{"formula": "2H-silicon", "case": "-1% uniaxial strain along [1-100]", "xc": "LDA", "minimum optical phonon frequency ω_min at the Γ point (imaginary modes negative) [cm⁻¹]": 98.58}
{"formula": "Hg2SSe", "sg": "Pmc2_1, No. 26", "xc": "PET-OMat-S+D3(BJ) (machine-learned potential)", "minimum optical phonon frequency ω_min at the Γ point (imaginary modes negative) [cm⁻¹]": 19.29}
{"formula": "InBN2", "sg": "P-6m2, No. 187", "xc": "vdW-DF-C09", "remark": "doubtful: it relaxed to a cell whose proportions differ from the given one's by over 8%", "minimum optical phonon frequency ω_min at the Γ point (imaginary modes negative) [cm⁻¹]": -644.9}
{"formula": "Hg4ZnSe5", "sg": "R3m, No. 160", "xc": "PET-MAD-S 1.6 (machine-learned potential)", "minimum optical phonon frequency ω_min at the Γ point (imaginary modes negative) [cm⁻¹]": 18.24}
{"formula": "Sc2GaAl2Sb5", "sg": "Imm2, No. 44", "xc": "SevenNet-0 (machine-learned potential)", "minimum optical phonon frequency ω_min at the Γ point (imaginary modes negative) [cm⁻¹]": 13.90}
{"formula": "Mg4GeSiO8", "sg": "F-43m, No. 216", "case": "on the lattice of Mg4SnSiO8", "xc": "MACE-MPA-0 (machine-learned potential)", "minimum optical phonon frequency ω_min at the Γ point (imaginary modes negative) [cm⁻¹]": 165.7}
{"formula": "PdPtP", "sg": "P-62m, No. 189", "xc": "PET-OMat-S (machine-learned potential)", "minimum optical phonon frequency ω_min at the Γ point (imaginary modes negative) [cm⁻¹]": -64.87}
{"formula": "Al2SeS", "sg": "P-6m2, No. 187", "xc": "LDA", "minimum optical phonon frequency ω_min at the Γ point (imaginary modes negative) [cm⁻¹]": 23.44}
{"formula": "TlNa2AgO2", "sg": "I4mm, No. 107", "xc": "PBE+D3", "minimum optical phonon frequency ω_min at the Γ point (imaginary modes negative) [cm⁻¹]": 42.20}
{"formula": "wurtzite boron nitride", "case": "-2.4% biaxial strain in the (0001) plane", "xc": "non-SCC DFTB (tight binding)", "minimum optical phonon frequency ω_min at the Γ point (imaginary modes negative) [cm⁻¹]": 467.9}
{"formula": "Ag4AsI", "sg": "I4/mmm, No. 139", "xc": "PET-OMAD-S (machine-learned potential)", "minimum optical phonon frequency ω_min at the Γ point (imaginary modes negative) [cm⁻¹]": -32.58}
{"formula": "InAlPAs", "sg": "R3m, No. 160", "case": "on the lattice of InGaPAs", "xc": "SevenNet-l3i5 (machine-learned potential)", "minimum optical phonon frequency ω_min at the Γ point (imaginary modes negative) [cm⁻¹]": 79.38}
{"formula": "ScGaAl2N4", "sg": "P4/mmm, No. 123", "xc": "r²SCAN", "minimum optical phonon frequency ω_min at the Γ point (imaginary modes negative) [cm⁻¹]": 147.7}
{"formula": "Sn2CSi5", "sg": "Cmm2, No. 35", "xc": "PET-OMat-S (machine-learned potential)", "minimum optical phonon frequency ω_min at the Γ point (imaginary modes negative) [cm⁻¹]": 71.15}
{"formula": "Al4SbAs3", "sg": "P3m1, No. 156", "xc": "RPBE+D3", "minimum optical phonon frequency ω_min at the Γ point (imaginary modes negative) [cm⁻¹]": 45.70}
{"formula": "Ge2OF5", "sg": "C2/m, No. 12", "xc": "PBE", "remark": "doubtful", "minimum optical phonon frequency ω_min at the Γ point (imaginary modes negative) [cm⁻¹]": 49.60}